Compound	System	Theory	Result
α-alumina	C on the O site (CO), charge -1, spin 1/2, about C2 symmetry, nucleus: Al with 6 O at 1.86 to 1.96 Å, 4.67 Å from the atom with the most spin, mean of 2 alike	r2SCAN on HSE06 geometries	²⁷Al C_Q 1.58 MHz; integrated spin magnetization in the atom's Voronoi volume 0.004 electrons
wurtzite aluminum nitride	N-on-Al antisite (NAl), charge -1, spin 1/2, about Cs symmetry, nucleus: Al with 4 N at 1.89 to 1.90 Å, 5.89 Å from the atom with the most spin, mean of 2 alike	HSE	²⁷Al C_Q 1.78 MHz; EFG asymmetry (V_xx − V_yy)/V_zz 0.34; integrated spin magnetization in the atom's Voronoi volume 0.001 electrons